Computed values

Within r2SCAN+rVV10, Ag(C₂H₆N₂S)(CN) (space group P1̄) is found to have an elastic constant (C45) of -0.8 GPa, an elastic constant (C46) of -1.4 GPa and an elastic constant (C56) of 1.7 GPa.